Calculated properties

According to G0W0@HSE06, ScGeIF5 (Cm) (start: HSE06) has a smallest direct quasiparticle gap from G0W0 on top of HSE06 of 5.18 eV and a smallest vertical gap relative to the band gap E$_g$, both from HSE06-based G₀W₀ of 0.16 eV.
At the G0W0@HSE06 level, RbTlBiF$_6$ (P2$_1$/c) (start: HSE06) shows a smallest direct quasiparticle gap from G0W0 on top of HSE06 of 4.77 eV and a smallest vertical gap relative to the band gap E$_g$, both from HSE06-based G₀W₀ of 0.02 eV.
At the G0W0@HSE06 level, Na$_{13}$Sn$_4$TcO$_{18}$ (C2) (start: HSE06) shows a smallest direct quasiparticle gap from G0W0 on top of HSE06 of 2.67 eV and a smallest vertical gap relative to the band gap E$_g$, both from HSE06-based G₀W₀ of 0.00 eV.
At the G0W0@HSE06 level, Ca$_2$CdO$_3$ (I4/mmm) shows a smallest direct quasiparticle gap from G0W0 on top of HSE06 of 4.57 eV and a smallest vertical gap relative to the band gap E$_g$, both from HSE06-based G₀W₀ of 0.79 eV.
At the G0W0@HSE06 level, Mg2CdTe3 (Cc) shows a smallest direct quasiparticle gap from G0W0 on top of HSE06 of 3.38 eV and a smallest vertical gap relative to the band gap E$_g$, both from HSE06-based G₀W₀ of 0.00 eV.
According to G0W0@HSE06, Rb$_2$Ba$_2$OTe$_2$ (I4/mmm) has a smallest direct quasiparticle gap from G0W0 on top of HSE06 of 4.48 eV and a smallest vertical gap relative to the band gap E$_g$, both from HSE06-based G₀W₀ of 0.00 eV.
According to G0W0@HSE06, Rb$_3$SeS$_2$ (Pbam) has a smallest direct quasiparticle gap from G0W0 on top of HSE06 of 3.72 eV and a smallest vertical gap relative to the band gap E$_g$, both from HSE06-based G₀W₀ of 0.07 eV.
According to G0W0@HSE06, Cs$_4$Cd$_5$PdS$_8$ (C2) (start: HSE06) has a smallest direct quasiparticle gap from G0W0 on top of HSE06 of 3.30 eV and a smallest vertical gap relative to the band gap E$_g$, both from HSE06-based G₀W₀ of 0.11 eV.